Calculated properties

Task: estimate the r²SCAN result for C$_{2}$SiV$_{3}$ [P6$_{3}$/mmc, No. 194].
Answer: ΔH$_{f}$ -0.57 eV/atom